Relaxed structures from a DFT study of CH3CHCH adsorbed on Ni/Si-terminated NiSi(010) (axes b < a < c)

They can include metastable forms and reference structures, such as a clean host or a free molecule. Learned potentials proposed many of the starting structures, and made any amorphous part.

A slab (C3H5Ni40Si40), relaxed in rev-vdW-DF2 with the first 32 atoms held:
88
Lattice="11.2008 0 0 -5.6004 10.3126 0 0 0 22.5" pbc="T T F"
Ni 1.742 0.04 6
Ni 7.342 0.04 6
Si -0.473 0.931 6
Si 5.128 0.931 6
Ni 1.058 2.618 6
Ni 6.659 2.618 6
Si 3.273 3.509 6
Si 8.873 3.509 6
Ni 1.742 5.196 6
Ni 7.343 5.196 6
Si -0.473 6.087 6
Si 5.128 6.087 6
Ni 1.058 7.774 6
Ni 6.659 7.774 6
Si -2.328 8.666 6
Si 3.273 8.666 6
Si 2.328 1.647 7.682
Si 7.928 1.647 7.682
Ni -1.058 2.538 7.682
Ni 4.542 2.538 7.682
Si 0.473 4.225 7.682
Si 6.073 4.225 7.682
Ni -1.742 5.117 7.682
Ni 3.858 5.117 7.682
Si -3.273 6.803 7.682
Si 2.328 6.803 7.682
Ni -1.058 7.695 7.682
Ni 4.542 7.695 7.682
Si 0.473 9.382 7.682
Si 6.073 9.382 7.682
Ni -1.742 10.273 7.682
Ni 3.858 10.273 7.682
Ni 1.748 0.04 9.34
Ni 7.358 0.041 9.34
Si -0.456 0.939 9.338
Si 5.147 0.95 9.349
Si 8.852 3.521 9.347
Si -0.44 6.103 9.325
Si 5.127 6.109 9.349
Si -2.318 8.677 9.343
Ni 1.066 2.633 9.378
Ni 6.646 2.642 9.373
Si 3.273 3.496 9.356
Ni 1.758 5.203 9.351
Ni 7.323 5.211 9.398
Ni 1.075 7.789 9.356
Ni 6.655 7.786 9.362
Si 3.278 8.639 9.373
Si 2.352 1.613 11.019
Si 7.949 1.633 11.018
Ni -1.077 2.541 10.999
Si 0.457 4.254 11.033
Ni -1.711 5.14 10.973
Ni 3.86 5.107 10.979
Si -3.209 6.852 11.007
Ni -1.04 7.714 11.018
Si 0.501 9.382 11.036
Si 6.04 9.359 11.019
Ni -1.7 10.278 11.008
Ni 3.866 10.262 10.984
Ni 4.511 2.547 11.095
Si 6.012 4.238 11.075
Si 2.31 6.775 11.081
Ni 4.507 7.657 11.118
Ni 1.728 0.049 12.545
Ni 1.018 2.605 12.467
Ni 7.395 5.267 12.465
Ni 6.711 7.825 12.549
Ni 7.366 0.086 12.591
Si -0.425 0.876 12.647
Ni 6.685 2.648 12.551
Si 8.797 3.513 12.609
Si -0.381 6.074 12.64
Ni 1.06 7.839 12.613
Si 5.238 0.894 12.659
Si 3.143 3.414 12.743
Ni 1.725 5.212 12.653
Si 5.241 6.069 12.724
Si -2.357 8.667 12.688
Si 3.204 8.673 12.695
C 3.161 4.672 14.069
C 4.335 5.577 14.348
H 3.952 6.548 14.732
H 5.736 4.047 15.031
H 2.546 4.45 14.958
C 5.296 4.99 15.393
H 6.12 5.686 15.622
H 4.759 4.771 16.332

A slab (C3H5Ni40Si40), relaxed in rev-vdW-DF2 with the first 32 atoms held:
88
Lattice="11.2008 0 0 -5.6004 10.3126 0 0 0 22.5" pbc="T T F"
Ni 1.742 0.04 6
Ni 7.342 0.04 6
Si -0.473 0.931 6
Si 5.128 0.931 6
Ni 1.058 2.618 6
Ni 6.659 2.618 6
Si 3.273 3.509 6
Si 8.873 3.509 6
Ni 1.742 5.196 6
Ni 7.343 5.196 6
Si -0.473 6.087 6
Si 5.128 6.087 6
Ni 1.058 7.774 6
Ni 6.659 7.774 6
Si -2.328 8.666 6
Si 3.273 8.666 6
Si 2.328 1.647 7.682
Si 7.928 1.647 7.682
Ni -1.058 2.538 7.682
Ni 4.542 2.538 7.682
Si 0.473 4.225 7.682
Si 6.073 4.225 7.682
Ni -1.742 5.117 7.682
Ni 3.858 5.117 7.682
Si -3.273 6.803 7.682
Si 2.328 6.803 7.682
Ni -1.058 7.695 7.682
Ni 4.542 7.695 7.682
Si 0.473 9.382 7.682
Si 6.073 9.382 7.682
Ni -1.742 10.273 7.682
Ni 3.858 10.273 7.682
Ni 1.741 0.056 9.342
Si 5.13 0.932 9.343
Ni 1.047 2.63 9.342
Ni 6.653 2.618 9.334
Si 3.257 3.522 9.348
Si 8.857 3.52 9.342
Si -2.338 8.681 9.343
Ni 7.351 0.041 9.367
Si -0.477 0.928 9.359
Ni 1.752 5.213 9.369
Ni 7.339 5.21 9.387
Si -0.46 6.106 9.355
Si 5.134 6.087 9.351
Ni 1.075 7.79 9.401
Ni 6.655 7.787 9.354
Si 3.28 8.671 9.357
Si 2.313 1.639 11.03
Si 7.935 1.636 11.03
Ni -1.085 2.537 11.001
Ni 4.512 2.529 11.001
Si 0.44 4.216 11.018
Si 6.054 4.178 11.012
Ni -1.732 5.134 11.015
Si -3.273 6.84 11.049
Ni -1.088 7.72 11.03
Ni 4.539 7.678 10.999
Si 0.429 9.419 11.033
Si 6.065 9.39 11.015
Ni -1.747 10.286 11.022
Ni 3.898 5.116 11.068
Si 2.39 6.802 11.065
Ni 3.882 10.259 11.078
Ni 1.719 5.213 12.541
Ni 7.353 5.214 12.492
Ni 1.072 7.84 12.511
Ni 1.71 0.086 12.579
Ni 7.321 0.087 12.579
Ni 6.663 2.643 12.575
Ni 1.036 2.654 12.571
Si 3.163 3.462 12.636
Si -0.376 6.099 12.623
Ni 6.577 7.812 12.59
Si -0.426 0.946 12.68
Si 5.179 0.925 12.686
Si 8.8 3.484 12.656
Si -2.455 8.655 12.671
Si 3.219 8.679 12.731
Si 5.226 5.937 12.784
C 4.598 7.877 13.723
H 5.324 8.564 14.207
C 4.407 6.543 14.405
H 3.351 6.246 14.498
H 6.261 6.547 15.544
C 5.192 6.323 15.688
H 5.109 5.28 16.024
H 4.812 6.976 16.491

A slab (C3H5Ni40Si40), relaxed in rev-vdW-DF2 with the first 32 atoms held:
88
Lattice="11.2008 0 0 -5.6004 10.3126 0 0 0 22.5" pbc="T T F"
Ni 1.742 0.04 6
Ni 7.342 0.04 6
Si -0.473 0.931 6
Si 5.128 0.931 6
Ni 1.058 2.618 6
Ni 6.659 2.618 6
Si 3.273 3.509 6
Si 8.873 3.509 6
Ni 1.742 5.196 6
Ni 7.343 5.196 6
Si -0.473 6.087 6
Si 5.128 6.087 6
Ni 1.058 7.774 6
Ni 6.659 7.774 6
Si -2.328 8.666 6
Si 3.273 8.666 6
Si 2.328 1.647 7.682
Si 7.928 1.647 7.682
Ni -1.058 2.538 7.682
Ni 4.542 2.538 7.682
Si 0.473 4.225 7.682
Si 6.073 4.225 7.682
Ni -1.742 5.117 7.682
Ni 3.858 5.117 7.682
Si -3.273 6.803 7.682
Si 2.328 6.803 7.682
Ni -1.058 7.695 7.682
Ni 4.542 7.695 7.682
Si 0.473 9.382 7.682
Si 6.073 9.382 7.682
Ni -1.742 10.273 7.682
Ni 3.858 10.273 7.682
Ni 7.341 0.056 9.34
Si -0.471 0.931 9.342
Ni 1.053 2.617 9.334
Ni 6.649 2.631 9.344
Si 3.253 3.518 9.34
Si 3.257 8.681 9.34
Ni 1.752 0.041 9.367
Si 5.123 0.927 9.359
Si 8.861 3.529 9.351
Ni 1.736 5.209 9.383
Ni 7.355 5.214 9.369
Si -0.473 6.082 9.359
Si 5.145 6.107 9.352
Ni 1.05 7.785 9.355
Ni 6.676 7.791 9.401
Si -2.318 8.671 9.358
Si 2.337 1.634 11.03
Si 7.914 1.636 11.027
Ni -1.086 2.527 10.995
Ni 4.52 2.539 10.996
Si 0.456 4.178 11.012
Si 6.044 4.221 11.02
Ni 3.868 5.134 11.001
Si 2.323 6.836 11.045
Ni -1.062 7.677 10.999
Ni 4.507 7.723 11.022
Si 0.464 9.392 11.012
Si 6.028 9.421 11.03
Ni 3.854 10.284 11.024
Ni -1.7 5.118 11.102
Si -3.21 6.799 11.063
Ni -1.717 10.257 11.083
Ni 1.76 5.208 12.489
Ni 6.668 7.841 12.499
Ni 1.726 0.079 12.577
Ni 7.308 0.087 12.579
Ni 1.067 2.642 12.573
Ni 6.639 2.655 12.57
Si 8.766 3.452 12.633
Ni 7.314 5.216 12.556
Si 5.207 6.102 12.612
Ni 0.967 7.81 12.586
Si -0.416 0.924 12.686
Si 5.171 0.953 12.681
Si 3.209 3.481 12.655
Si -2.376 8.663 12.734
Si 3.138 8.651 12.667
Si -0.365 5.922 12.819
C -0.964 7.909 13.734
H -0.264 8.66 14.16
H -3.183 6.12 14.406
C -1.051 6.592 14.481
C -2.348 6.169 15.135
H -0.21 6.508 15.188
H -2.251 5.178 15.602
H -2.656 6.896 15.906

A slab (C3H5Ni40Si40), relaxed in rev-vdW-DF2 with the first 32 atoms held:
88
Lattice="11.2008 0 0 -5.6004 10.3126 0 0 0 22.5" pbc="T T F"
Ni 1.742 0.04 6
Ni 7.342 0.04 6
Si -0.473 0.931 6
Si 5.128 0.931 6
Ni 1.058 2.618 6
Ni 6.659 2.618 6
Si 3.273 3.509 6
Si 8.873 3.509 6
Ni 1.742 5.196 6
Ni 7.343 5.196 6
Si -0.473 6.087 6
Si 5.128 6.087 6
Ni 1.058 7.774 6
Ni 6.659 7.774 6
Si -2.328 8.666 6
Si 3.273 8.666 6
Si 2.328 1.647 7.682
Si 7.928 1.647 7.682
Ni -1.058 2.538 7.682
Ni 4.542 2.538 7.682
Si 0.473 4.225 7.682
Si 6.073 4.225 7.682
Ni -1.742 5.117 7.682
Ni 3.858 5.117 7.682
Si -3.273 6.803 7.682
Si 2.328 6.803 7.682
Ni -1.058 7.695 7.682
Ni 4.542 7.695 7.682
Si 0.473 9.382 7.682
Si 6.073 9.382 7.682
Ni -1.742 10.273 7.682
Ni 3.858 10.273 7.682
Si -0.478 0.943 9.343
Ni 1.055 2.621 9.339
Ni 6.644 2.623 9.341
Si 3.255 3.518 9.338
Si 8.854 3.528 9.346
Si 5.15 6.104 9.345
Ni 1.043 7.785 9.343
Si 3.244 8.68 9.327
Ni 1.75 0.044 9.365
Ni 7.329 0.05 9.359
Si 5.125 0.901 9.373
Ni 1.735 5.209 9.381
Ni 7.356 5.22 9.372
Si -0.47 6.077 9.353
Ni 6.681 7.794 9.397
Si -2.322 8.684 9.35
Si 2.355 1.621 11.023
Si 7.908 1.651 11.033
Ni -1.098 2.543 11.002
Ni 4.532 2.527 10.984
Si 0.444 4.193 11.018
Si 6.047 4.215 11.009
Ni 3.872 5.129 10.994
Si 2.329 6.844 11.04
Ni -1.059 7.68 10.983
Ni 4.504 7.716 10.98
Si 6.008 9.426 11.009
Ni 3.841 10.293 11.016
Ni -1.713 5.128 11.085
Si -3.213 6.822 11.085
Si 0.498 9.337 11.08
Ni -1.706 10.233 11.123
Ni 1.068 2.63 12.545
Ni 1.78 5.186 12.462
Ni 7.311 5.221 12.545
Ni 6.6 7.847 12.475
Ni 1.683 0.087 12.553
Ni 7.351 0.104 12.606
Ni 6.641 2.673 12.58
Si 3.217 3.46 12.64
Si 5.203 6.09 12.601
Si -0.447 0.935 12.682
Si 5.222 0.943 12.65
Si 8.77 3.478 12.663
Si -0.344 5.993 12.734
Ni 1.067 7.795 12.675
Si -2.443 8.649 12.739
Si 3.18 8.65 12.655
C -0.398 7.211 14.089
C -1.612 8.063 14.375
H -2.406 7.422 14.815
H 0.221 6.996 14.976
H -0.548 9.869 15.005
C -1.343 9.2 15.371
H -2.244 9.805 15.553
H -1.008 8.786 16.336

A slab (C3H5Ni40Si40), relaxed in rev-vdW-DF2 with the first 32 atoms held:
88
Lattice="11.2008 0 0 -5.6004 10.3126 0 0 0 22.5" pbc="T T F"
Ni 1.742 0.04 6
Ni 7.342 0.04 6
Si -0.473 0.931 6
Si 5.128 0.931 6
Ni 1.058 2.618 6
Ni 6.659 2.618 6
Si 3.273 3.509 6
Si 8.873 3.509 6
Ni 1.742 5.196 6
Ni 7.343 5.196 6
Si -0.473 6.087 6
Si 5.128 6.087 6
Ni 1.058 7.774 6
Ni 6.659 7.774 6
Si -2.328 8.666 6
Si 3.273 8.666 6
Si 2.328 1.647 7.682
Si 7.928 1.647 7.682
Ni -1.058 2.538 7.682
Ni 4.542 2.538 7.682
Si 0.473 4.225 7.682
Si 6.073 4.225 7.682
Ni -1.742 5.117 7.682
Ni 3.858 5.117 7.682
Si -3.273 6.803 7.682
Si 2.328 6.803 7.682
Ni -1.058 7.695 7.682
Ni 4.542 7.695 7.682
Si 0.473 9.382 7.682
Si 6.073 9.382 7.682
Ni -1.742 10.273 7.682
Ni 3.858 10.273 7.682
Ni 1.747 0.051 9.334
Si -0.435 0.943 9.313
Si 5.148 0.969 9.322
Si 8.855 3.532 9.326
Si -2.349 8.644 9.34
Si 3.264 8.659 9.343
Ni 7.334 0.049 9.364
Ni 1.081 2.636 9.363
Ni 6.646 2.642 9.36
Si 3.301 3.487 9.405
Ni 1.768 5.193 9.352
Ni 7.333 5.206 9.366
Si -0.46 6.112 9.354
Si 5.14 6.092 9.356
Ni 1.065 7.785 9.365
Ni 6.664 7.794 9.394
Ni -1.736 10.27 10.895
Ni 3.861 10.282 10.928
Si 7.961 1.674 11
Ni -1.072 2.554 10.958
Si 0.449 4.242 11.006
Ni -1.725 5.125 11.007
Si -3.243 6.799 11.05
Si 2.377 6.791 11.025
Ni 4.568 7.713 11.029
Si 0.436 9.389 11.028
Si 2.301 1.584 11.084
Si 6.066 4.167 11.079
Ni 3.903 5.117 11.055
Ni -1.1 7.726 11.066
Si 6.056 9.444 11.053
Ni 4.504 2.474 11.169
Ni 7.399 0.075 12.487
Ni 0.981 2.674 12.545
Ni 1.087 7.805 12.52
Si 10.679 0.945 12.637
Ni 6.689 2.581 12.595
Si 3.124 3.519 12.643
Ni 1.713 5.241 12.558
Ni 7.388 5.198 12.562
Si -0.398 6.093 12.638
Si 5.307 6.127 12.619
Ni 6.76 7.875 12.56
Si 3.212 8.653 12.63
Ni 1.617 0.144 12.731
Si 5.221 0.761 12.748
Si 8.831 3.438 12.678
Si -2.299 8.889 12.774
C -1.43 10.072 14.023
C 2.835 0.421 14.349
H 2.904 1.525 14.388
H -0.837 9.72 14.885
H -3.58 9.103 15.541
C -3.423 10.193 15.604
H 1.202 0.351 15.791
H 2.823 0.068 16.484
